Task: estimate the DD-PBE0 result for Ti substituting for Hf at the (110) twin boundary in monoclinic HfO2 (charge 0, one solute atom per 1.15 nm²) (remark: not checked against measurements; the cut leaves faces that lie above the crystal's plain ones).
Answer: Rice-Wang strengthening energy per solute atom (positive = strengthening, negative = embrittling), solute left at its as-cleaved site -0.34 eV

Q: What does r2SCAN+rVV10 on r2SCAN geometries give for (110) cleavage with Cu replacing Ni atoms at the fracture plane in nickel monoaluminide (space group Pm-3m, cubic) (2.16 Cu per nm² or 1 per 4 primitive cells of the plane, neutral cell, cut between atomic planes 2.02 Å apart, with Ni and Al outermost on both sides) (remark: not checked against measurements)?
A: The W_sep(with Cu) − W_sep(pure) per Cu atom for rigid cleavage is -0.40 eV, the peak cohesive stress in unrelaxed cleavage, approximated by the stress at r2SCAN's peak-stress opening is 28.5 GPa and the relative change in peak traction compared with the pure crystal, estimated at the r2SCAN peak opening is -1.7 %.

Q: What does ωB97X-D3(BJ) give for the gas-phase ligand-exchange reaction Sc(N(CH3)2)3 + BH3 → ScH(N(CH3)2)2 + BH2N(CH3)2?
A: The reaction entropy ΔSr (298 K, 1 bar) is 12.9 J/(mol K) and the ZPE correction to ΔH_rxn is 7.4 kJ mol⁻¹.

Task: estimate the PBE0-D3(BJ) on r2SCAN+rVV10 geometries result for one He atom in amorphous La2O3 network (at one cell's lowest site, centred 0.63 Å from the nearest atom of the undisturbed glass, closest contact He to La 2.69 Å) (remark: not checked against measurements; a learned potential made the glass; bonds of the glass change; counted from a lower form of the glass).
Answer: insertion energy (from the gas phase, negative when bound) 0.22 eV

Task: estimate the CCSD(T) with measured sublimation enthalpies and rev-vdW-DF2's formation energy of the solid result for the reaction 5 Mo(C6H6)2(g) + 3/2 Si2H6(g) → Mo5Si3(s) + 10 C6H6(g) + 9/2 H2(g).
Answer: ΔH_rxn(298 K) -12.36 eV

Task: estimate the LAK on r2SCAN geometries result for a Ga atom (bonded to 4 O; to 5 O without the defect; 2.37 Å from the defect) at an O vacancy (charge 0; the missing O was bonded to 3 Ga; nearest metals Ga at 1.9 Å, Ga at 2.2 Å, Ga at 2.4 Å, Ga at 2.6 Å and Ga at 3.9 Å) in In-Ga-O in the amorphous phase (In:Ga at. ratio 1:5) (remark: such values missed their lab check; a learned potential made the glass).
Answer: ⁷¹Ga quadrupolar coupling constant C_Q 27.0 MHz

Task: estimate the r²SCAN result for Mo-site Cu in trimolybdenum silicide (space group Pm-3n, cubic).
Answer: net Bader charge of copper -0.06 e, magnetic moment on the Cu atom 0 μB, relaxation volume -1.7 Å³, shortest copper-molybdenum distance 2.46 Å and shortest copper-silicon distance 2.67 Å

Task: estimate the r²SCAN result for Ga diffusion by exchange with a vacancy in molybdenum monocarbide (space group P-6m2, hexagonal) (on C's site, paired with a vacancy of C, rich limits set by the pure elements or spontaneous vacancies, ignoring other compounds) (remark: this method missed its lab check; diffusion in real samples may be far faster).
Answer: activation energy for diffusion including vacancy formation in the molybdenum-rich limit 3.76 eV and activation energy for diffusion including vacancy formation in the carbon-rich limit 4.19 eV

Q: What does PBEsol on HSE06 geometries give for vanadium (V, which isn't a vacancy) on Hf's site in HfSiO4 (space group I41/amd) (charge -2, spin 3/2, about C2v symmetry, nucleus: Hf with 8 O at 2.06 to 2.31 Å, 3.44 Å from the atom with the most spin, mean of 2 alike) (remark: hardly checked against measurements for such a metal; the isotropic part lacks core polarization)?
A: The isotropic component of the ¹⁷⁷Hf hyperfine tensor is 2.68 MHz and the dipolar ¹⁷⁷Hf hyperfine coupling constant T (A∥ = a_iso + 2T) is 0.12 MHz.

Task: estimate the r2SCAN+rVV10 result for a shorted capacitor of tetragonal (P4mm) BaTiO3 (001) between Ru(0001) electrodes (11 cation planes thick, ending in TiO2, hcp Ru strained to fit the film, abrupt single-domain model, planes counted from the interface that the polarization points away from) (remark: not checked against measurements).
Answer: out-of-plane polar off-centering of cations relative to anions in cation plane 1 0.14 Å, out-of-plane polar off-centering of cations relative to anions in cation plane 2 0.05 Å, out-of-plane polar off-centering of cations relative to anions in cation plane 3 0.08 Å, out-of-plane polar off-centering of cations relative to anions in cation plane 4 0.06 Å, out-of-plane polar off-centering of cations relative to anions in cation plane 5 0.07 Å and out-of-plane polar off-centering of cations relative to anions in cation plane 6 0.05 Å

Task: estimate the HSE06 (relaxed in HSE06) result for hydrogen-occupied oxygen vacancy (one H) in a-In-Si-Zn-O, metal atomic ratio In:Si:Zn = 3:1:2 (mean over sites) (remark: a learned potential made the glass; not checked against measurements).
Answer: lowest activation energy for one-step transfer of H from metal to oxygen forming OH, charge +1 1.10 eV

Q: What does HISS give for Ga_Si defect near the interface between amorphous SiO2 and the amorphous InGaZnO4 beneath it (5.7 Å into the amorphous SiO2 from interface 2, at a site bonded to 4 O) (remark: one site in one model; involves a charge at which the stack's own anions bond to each other; the same calculation in HSE06 missed its lab check)?
A: The (+1/-1) charge transition level above the a-InGaZnO4 VBM is 1.63 eV.

Q: What does HSE06 on r2SCAN+rVV10 geometries give for polar orthorhombic ZrO2 (space group 29) with cation-site Nd at 6.25% and compensating O vacancies on 1.56% of the O sublattice (clamped to the polar phase's (111) plane at -2% biaxial strain, in its own lowest orientation, one quasi-random Zr30Nd2O63 cell) (remark: not checked against measurements; 4f levels left out)?
A: The calculated E_gap (counting any defect levels) is 5.14 eV.

Task: estimate the PBEsol result for the band of the O-H stretch of OH bonded to Hf and two Zr (one mode per cell) at the reacting site before the step O-H* + O-HfCl3* → (O)2HfCl2* + HCl (earlier: HfCl4 binds at O-H and loses Cl as HCl) on hydroxylated monoclinic ZrO2(-111), with 4.5 bridging OH per nm² (1.3 nm² cell) (remark: not checked against measurements).
Answer: per-cell infrared absorption intensity for light polarized normal to the surface 10 km/mol

Q: What does r2SCAN+rVV10 give for rutile TiO2 with 1 Gd for Ti and 1 F for O in 16 formula units (lowest arrangement found, stress-free, space group Cm, the ideal rutile cell's axes a ≤ b) (remark: this method missed its lab check; the rutile cell can't hold a distortion that may lower it; the cell is polar, so this may be a frozen ferroelectric's response; undoped rutile TiO2 comes out much too soft)?
A: The ω_soft (E ∥ a) is 83 cm^-1, the soft-mode wavenumber along b is 83 cm^-1, the soft-mode frequency along the c axis is 65 cm^-1, the Δε_soft/ε_ion along a is 0.16, the fractional soft-mode contribution to ε_ion along b is 0.14 and the fractional soft-mode contribution to ε_ion along c is 0.39.

Task: estimate the DD-PBE0 on r2SCAN geometries result for an extra Ni atom in amorphous sp²-bonded BN (charge +2, Fermi level at mid-gap, mean over cells' lowest sites) (remark: not checked against measurements; the glass is a bond-switching model; the glass settled further in some cells).
Answer: solution energy relative to a free nickel atom -1.99 eV

Q: What does harmonic transition-state theory on rev-vdW-DF2 give for the dissociation of adsorbed RhCl(CO)2 into adsorbed Rh(CO)2 and Cl on NH-precovered Rh(211) (7.5 NH per nm²) (1.07 nm² cell) (remark: this method missed its lab check on clean surfaces' barriers; the layer rearranges into a higher form than its reference, and a lower one may exist; an adsorbed state may be short-lived; may be too fast, as any rise to the separated fragments isn't counted)?
A: The log10 kf(200 °C) in s⁻¹ is 12.5, the log10 kf(300 °C) in s⁻¹ is 12.5 and the log10 kf(400 °C) in s⁻¹ is 12.5.

Q: What does LAK on r2SCAN geometries give for the metal atom (of those within 4 Å) whose 1s level changes most at an O vacancy (charge +2) in In-Ga-O in the amorphous phase (In:Ga at. ratio 3:1) (remark: such values missed their lab check; a learned potential made the glass; some sites aren't minima in HSE06; some sites include a lasting rearrangement of the glass)?
A: The ⁷¹Ga nuclear quadrupole coupling constant C_Q (mean absolute value, 8 sites with Ga in that position) is 20.0 MHz, the min abs(C_Q) of ⁷¹Ga for 8 sites with Ga as that atom is 10.4 MHz, the absolute ⁷¹Ga C_Q (highest of 8 sites where that metal is Ga) is 30.7 MHz, the std. dev. (1σ) of abs(C_Q) for ⁷¹Ga over 8 sites where the atom is Ga is 7.1 MHz, the mean absolute ⁷¹Ga quadrupolar coupling constant C_Q for the 5 GaO_4 sites is 22.4 MHz and the mean absolute ⁷¹Ga quadrupolar coupling constant C_Q for the 3 GaO_5 sites is 16.2 MHz.

Q: What does RPBE//r2SCAN+rVV10 give for the reaction CuCl(PMe3)* + H* (on O) → Cu vacancy holding 1 H + CuCl(PMe3)(g) at a top Cu atom (originally bonded to 1 O) on clean Cu2O(111) (1.24 nm² cell) (remark: not checked against measurements; a state may be metastable; its electronic state is in doubt)?
A: The E_des(etch product) is 1.16 eV.

Task: estimate the r2SCAN + transition-state theory with a kT/h prefactor result for a Ge dangling bond (backed by three Si) near the interface of SiO2 on relaxed Si0.75Ge0.25(001) (0.5 Å into the Si0.75Ge0.25 from interface 2, total charge +1, reaction: Ge-H + H in a bond of the channel → bare Ge + H2) (remark: one path at one site in one model; may include a change elsewhere in the stack; the same calculation in HSE06 missed its lab check).
Answer: base-10 logarithm of the reverse rate constant (s⁻¹) including zero-point energy at 125 °C 7.0 and base-10 logarithm of the reverse rate constant (s⁻¹) including zero-point energy at 400 °C 9.7

Q: What does r²SCAN give for an O atom (bonded to 2 In and 1 Ga; to 3 In and 1 Ga without the defect; 3.73 Å from the defect) at interstitial H (charge -1; as a hydroxyl; nearest metals Zn at 2.5 Å, In at 2.5 Å, Zn at 2.5 Å, In at 2.6 Å and Zn at 2.6 Å) in amorphous InGaZnO4 (cooled at 3 K/ps) (remark: such values missed their lab check; a learned potential made the glass; it may ionize in a larger cell; metals trap two of the electrons, and in HSE06 such forms are almost never as stable as charge +1; includes a lasting rearrangement of the glass)?
A: The ¹⁷O C_Q is 3.94 MHz and the η (EFG) is 0.19.

Task: estimate the r²SCAN result for Sc substituting for Si at an a-type threading edge dislocation (TED) in silicon carbide (space group P63mc, hexagonal) (4H polytype, Burgers vector 1/3⟨11-20⟩, line along [0001], glide plane (1-100), lowest core structure found, one defect per 10.1 Å of line) (remark: this method missed its lab check in Si; may not be converged with the cell's size; a better reconstructed core would probably bind less).
Answer: dislocation binding energy of the defect with charge -1, positive if attractive 4.04 eV and dislocation binding energy of the defect with charge 0, positive if attractive 4.58 eV

Q: What does RPBE//rev-vdW-DF2 give for the AlClF–Cl bond-breaking step AlCl2F* → AlClF* + Cl* on Al-terminated D023-ZrAl3(110) (remark: this method puts whole depositions too far uphill)?
A: The energy change of the surface reaction, each species adsorbed on its own is -0.02 eV.

Q: What does r2SCAN+rVV10 give for a shorted capacitor of tetragonal (P4mm) PbTiO3 (001) between Rh(001) electrodes (16 cation planes thick, ending in TiO2 below and PbO above, fcc Rh strained to fit the film, abrupt single-domain model, polarized toward the top interface, at the interface that the polarization points toward) (remark: not checked against measurements)?
A: The distance along the interface normal from the film's last cations to the 1st electrode layer is 2.61 Å, the first-layer buckling of the electrode is 0.08 Å, the Bader charge summed over the near half of the electrode, per interface area is -1.46 e/nm², the ⟨q_Bader⟩ of the film's outermost O atoms is -1.16 e and the maximum O–cation rumpling at the film's termination (positive for O outward) is -0.49 Å.

Task: estimate the ωB97X-D3(BJ) result for the product complex of the gas-phase ligand exchange TaF5 + Ga(CH3)3 → Ta(CH3)F4 + Ga(CH3)2F (singlet).
Answer: Ta–F distance (bond broken in the reaction) 2.09 Å, bond order (Mayer) of the Ta–F bond broken on going from reactants to products 0.50, Ga–C distance (bond broken in the reaction) 4.71 Å, bond order (Mayer) of the Ga–C bond broken on going from reactants to products 0.00, Ta–C distance (bond formed in the reaction) 2.14 Å and bond order (Mayer) of the Ta–C bond formed on going from reactants to products 1.11

Task: estimate the LAK on r2SCAN geometries result for an O atom (bonded to 1 In and 2 Ga; 2.40 Å from the defect) at interstitial H (charge +1; as a hydroxyl; nearest metals Ga at 2.5 Å, In at 2.6 Å, Ga at 2.6 Å, In at 2.7 Å and In at 2.9 Å) in In-Ga-O in the amorphous phase (In:Ga at. ratio 1:2) (remark: such values missed their lab check; a learned potential made the glass).
Answer: ¹⁷O C_Q 4.02 MHz

Task: estimate the r²SCAN result for decohesion between adjacent (11-20) planes in molybdenum phosphide (space group P-6m2, hexagonal) (WC-type structure, cut between atomic planes 1.62 Å apart, with Mo and P outermost on both sides) (remark: not checked against measurements; r2SCAN probably overstates the clean faces' magnetism; may depend on the slab's thickness).
Answer: relaxed W_sep (1×1 cell, total for the two surfaces) 5.11 J m-2

Task: estimate the harmonic transition-state theory on rev-vdW-DF2 result for the dissociation of adsorbed CH3CH(CH3)OH into adsorbed CH3C(CH3)OH and H on CH2CHCHCH2-precovered Mo(110) (1.8 CH2CHCHCH2 per nm²) (1.12 nm² cell) (remark: this method missed its lab check on clean surfaces' barriers; the layer has a lower arrangement that the search missed; any barrier to entering the layer is left out; may be too fast, as any rise to the separated fragments isn't counted).
Answer: log10 of the unblocked reaction probability per gas-surface encounter at 300 °C (no blocking by the layer) -4.5

Q: What does r2SCAN on r2SCAN+rVV10 geometries give for a Si atom (bonded to 4 C) of intact adsorbed SiMe4 on clean β-Si3N4(0001) surface (coverage 0.67 per nm²) (remark: the surface is metastable, as it has a lower form; at best metastable, as a reacted form is lower)?
A: The Bader atomic charge q(Si) in the electronic ground state is 2.77 e, the Bader charge on Si in the core-hole state, including the charge of the hole is 1.77 e and the extra electrons in the adsorbate's Bader volumes with the core hole relative to the ground state (overestimate of charge transfer) is 0.17.

Task: estimate the r²SCAN result for an O atom (of a hydroxyl; neighbours Zn at 2.05 Å (which has 4 O), Ga at 2.19 Å (5 O), Zn at 2.19 Å (5 O); H at 0.968 Å; 0.97 Å from the defect) at interstitial H (charge -1; as a hydroxyl; nearest metals Zn at 2.5 Å, Zn at 2.6 Å, Ga at 2.7 Å, Zn at 2.7 Å and Ga at 2.7 Å) in amorphous Ga-Zn oxide (Ga:Zn = 1:2) (remark: such values missed their lab check; a learned potential made the glass; metals trap two of the electrons, and in HSE06 such forms are almost never as stable as charge +1; includes a lasting rearrangement of the glass).
Answer: ¹⁷O C_Q -6.72 MHz and η (EFG) 0.31

Q: What does r²SCAN give for Si on Ga's site next to Zn on Ga's site in wurtzite GaN (space group P63mc) (charge 0, C1 symmetry, local vibrational mode: the 3rd highest of 8, mainly a stretch of N-Si) (remark: may lie within the host's longitudinal optical band)?
A: The fractional contribution to the kinetic energy of the mode from one nitrogen atom located 1.78 Å from the defect silicon is 0.55, the kinetic energy distribution (KED) fraction for the Si atom in the defect is 0.12, the proportion of the vibrational mode's kinetic energy carried by an N neighbour 1.79 Å away from the Si of the defect (greater share of 2 such neighbours) is 0.11, the fraction of the mode's kinetic energy on an N atom 1.79 Å from the defect's Si (smaller fraction of 2 such atoms) is 0.03 and the fractional contribution to the kinetic energy of the mode from one nitrogen atom located 1.74 Å from the defect silicon is 0.02.

Q: What does G0W0@ωB97X-D3(BJ)//ωB97X-D3(BJ) give for gaseous WOF2 (name: difluorooxotungsten) (remark: not checked against measurements)?
A: The ionization energy of occupied level 7, counted from the highest, degenerate levels grouped is 17.6 eV, the ionization energy of occupied level 8, counted from the highest, degenerate levels grouped is 18.1 eV, the ionization energy of occupied level 9, counted from the highest, degenerate levels grouped is 29.3 eV and the ionization energy of occupied level 10, counted from the highest, degenerate levels grouped is 37.3 eV.